Simulation summary

NbW5Mo in Fmm2 (+2.25% biaxial strain in the (001) plane, other dimensions held) was studied in HSE06, where its calculated E_gap equals 0.0 eV.

Hf₃VCo₄ in P4/mmm, No. 123 ((001)-plane biaxial strain: -2%) was studied in HSE06, where its magnetic moment equals 0.6 μ_B/atom.

Within r2SCAN, CrCoPt₆ in P4mm, No. 99 ((001)-plane biaxial strain: +2%) is found to have a volume per atom of 15 Å³/atom.

Ag₂In₂GaSn₃ in C222, No. 21 was studied in HSEsol (remark: doubtful: it relaxed to a cell whose proportions differ from the given one's by over 8%), where its calculated E_gap equals 0.0 eV.